Computed values

At the DFT (PBEsol) level, Al substituting for Ga (5-fold site) in TbGa6 in P4/nbm (1 in 24) shows a DOS within ~0.4 eV of E$_F$ of 1.087 states/eV per atom, a degree of spin polarisation around E$_F$ of -80.39 %, a cell spin magnetic moment of 23.54 μ_B and a maximum local spin moment of 5.856 μ_B.

At the PBEsol+U level, the (100) surface of PrTeCl in P4/nmm (4.4 Å film) shows an ionization energy of 5.7 eV.

At the r2SCAN+D3(BJ) level, the (1 1 0) face of AgY$_3$Zn$_2$ in P4/mmm (10.0-Å-thick slab) shows a specific surface energy of 1.3 J/m^2.

According to r2SCAN+D3(BJ), a substitutional tin impurity at the bismuth site in Bi$_2$Se$_6$Sr$_3$ in R$\bar{3}$m (1 out of 6) has a cell spin magnetic moment of 1 μ_B and a maximum local spin moment of 0.207 μ_B.